DFT results

| formula | space group | case | functional | result | experiment |
|---|---|---|---|---|---|
| NdTiTaO6 | C2 | - | r2SCANh | density 6.82 g/cm³ | - |
| ScAsTe | Pnma | - | r2SCAN meta-GGA | density 6.09 g/cm³; energy above competing phases 53 meV/atom; cohesive energy 4.16 eV/atom | - |
| ordered Hf0.5Ti0.5O2 | C2/c | - | r2SCAN meta-GGA | density 7.66 g/cm³; cohesive energy 7.29 eV/atom | Hf0.5Ti0.5O2 (Pbcn): density 7.21 g/cm³ |
| V5Ge3 | I4/mcm | - | GGA-PBEsol | density 7.33 g/cm³; energy above competing phases -26 meV/atom; states at Fermi level 0.59 per eV per atom | - |
| NiRhIn2 | P4/mmm | - | r2SCAN+rVV10 | density 10.40 g/cm³; energy above competing phases 59 meV/atom; cohesive energy 4.32 eV/atom; states at Fermi level 0.49 per eV per atom | - |
| PdGe2O6 | P-31m | - | r2SCAN meta-GGA | density 6.64 g/cm³; energy above competing phases 97 meV/atom; cohesive energy 4.48 eV/atom | - |
| Ba2YAlO5 | P21/m | - | r2SCAN meta-GGA | density 5.41 g/cm³; energy above competing phases -5 meV/atom; cohesive energy 6.24 eV/atom | - |
| CoNi3H6 | R3 | without spin polarization | r2SCAN meta-GGA | density 6.68 g/cm³; cohesive energy 3.15 eV/atom; states at Fermi level 0.426 per eV per atom | - |
| Zn10Ni3O16 | Cmce | - | r2SCAN+U | density 6.22 g/cm³; energy above competing phases 101 meV/atom; states at Fermi level 0.30 per eV per atom | - |
| WRuB6 | Imm2 | - | r2SCAN meta-GGA | density 8.58 g/cm³; energy above competing phases 13 meV/atom; cohesive energy 6.69 eV/atom; states at Fermi level 0.19 per eV per atom | - |
| Sr4Bi3SbO12 | P-1 | - | r2SCAN meta-GGA | density 7.10 g/cm³; energy above competing phases 6 meV/atom; cohesive energy 4.65 eV/atom | - |
| ZnSi4C3N2 | Cmc21 | - | r2SCAN meta-GGA | density 3.89 g/cm³; energy above competing phases 65 meV/atom; cohesive energy 5.78 eV/atom | - |